Formula, System, Functional, Remark, Result
hydroxylated (1̄11)-oriented monoclinic HfO₂ surface with 2.3 × 10¹⁴ terminal and 2.3 × 10¹⁴ bridging OH per cm², "band of the antisymmetric Hf-O stretch of O bonded to three Hf and Mo (mixed with the symmetric Mo-F stretch of F bonded to Hf and Mo; the 2nd highest in wavenumber of 3 such; one mode per cell) at the reacting site after the step O-MoF5* + H2O → O-MoF4(OH)* + HF (earlier: MoF6 binds at O-H and loses F as HF), lateral cell size 1.3 nm²", r²SCAN+rVV10, "other bonds also changed, which the equation doesn't show; the product may have lower forms", mean length of the stretching bonds 2.267 Å; Cartesian force constant between the bond's two atoms (along the bond) 1.5 eV/Å²; share of the named motion in the band 41 %
(101) surface of α-cristobalite SiO₂ with 4.9 Q³ silanols/nm², "band of the O-H stretch of OH bonded to Si (one mode per cell) at the reacting site after the step O-HfBr3* + NH3 → O-HfBr2(NH2)* + HBr (earlier: HfBr4 binds at O-H and loses Br as HBr), lateral cell size 1.6 nm²", rev-vdW-DF2, the product may have lower forms, mean length of the stretching bonds 0.972 Å
uncovered (110) face of molybdenum, "band of the antisymmetric W-F stretch of F bonded to Mo and W (2 modes per cell) at the reacting site after the step WF6 → WF5* + F*, lateral cell size 1.1 nm²", rev-vdW-DF2, the product may have lower forms, mean length of the stretching bonds 1.992 Å
Ru(0001) with hcp-site O at one-quarter-monolayer coverage in a (2×2) arrangement, "band of the C-C stretch of CH3 bonded to C (mixed with the skeletal bend at C bonded to three C and Pt; skeletal bend at Pt bonded to seven C and two Ru; one mode per cell) at the reacting site after the step Pt(MeCp)Me3 → Pt(MeCp)Me2* + Me*, lateral cell size 1.0 nm²", rev-vdW-DF2, the product may have lower forms, mean length of the stretching bonds 1.491 Å
β-Si₃N₄(0001) with NH₂ and NH coverages of 6.0 and 6.0 nm⁻², "band of the antisymmetric N-H stretch of NH2 bonded to Hf (the lower in wavenumber of 2 such; one mode per cell) at the reacting site after the step N-H* + N-Hf(NH2)3* → (N)2Hf(NH2)2* + NH3 (earlier: HfCl4 binds at N-H and loses Cl as HCl, then NH3 replaces the grafted group's Cl with NH2, releasing HCl (three times)), lateral cell size 1.5 nm²", DFT (PBEsol), the product may have lower forms, mean length of the stretching bonds 1.025 Å
Si(111)–OH at 100% coverage of the Si atop sites, "band of the O-H stretch of weakly hydrogen-bonded OH bonded to Si (mixed with the O-H stretch of OH bonded to Si; one mode per cell) at the reacting site after the step O-H* + SiMe3(NMe2) → O-SiMe3* + HNMe2, lateral cell size 1.2 nm²", r²SCAN+rVV10, an idealized termination; the product may have lower forms, mean length of the stretching bonds 0.964 Å; Cartesian force constant between the bond's two atoms (along the bond) 48.5 eV/Å²; share of the named motion in the band 62 %; hydrogen-bond length from H to C 2.53 Å
a-InGaZnO₄ with 6.9 surface OH sites per nm², "band of the O-H stretch of hydrogen-bonded OH bonded to Ga and In (the higher in wavenumber of 2 such; one mode per cell) at the reacting site after the step O-H* + WF6 → O-WF5* + HF, lateral cell size 1.2 nm²", rev-vdW-DF2, "one small patch, and a learned potential made the glass; the product may have lower forms", mean length of the stretching bonds 0.983 Å